DFT results

GGA-PBEsol predicts that a (100)-oriented surface of orthorhombic NiScP (space group Pnma) (9.4-Å-thick slab) has a density of states within about 0.2 eV of the Fermi level of 0.589 states/eV per atom. HISS+SOC predicts that a (100)-oriented surface of tetragonal In2AgAsSe2 (space group I-4m2) (8.5-Å-thick slab) has a computed smallest direct gap of 0.754 eV. GGA-PBEsol predicts that a (110)-oriented surface of tetragonal Zn4Sc5Mg (space group P4/mmm) (9.3-Å-thick slab) has a work function of 3.71 eV. r2SCAN+SOC predicts that a neutral Se interstitial in Nb3MoS7Se (space group R3m) (36-atom cell, from the pure elements) (remark: doubtful: it includes the strain energy of another functional's geometry) has a defect formation energy of 2.26 eV. PET-OMat-S (machine-learned potential) gives orthorhombic TlV3Nb2 (space group Amm2) a volume of 16.7 Å³ per atom. HISS predicts that a (11-20)-oriented surface of rhombohedral BiInTe2 (space group R3m) (13.1-Å-thick slab) has a computed smallest direct gap of 1.133 eV. HSE12s gives a (110)-oriented surface of tetragonal IrTa8 (space group I4/mmm) (13.7-Å-thick slab) (remark: doubtful: it includes the strain energy of another functional's geometry) a surface energy of 2.95 J/m². GGA-PBEsol gives trigonal Nb2Ta2CN3 (space group P-3m1) a bulk modulus of 321 GPa.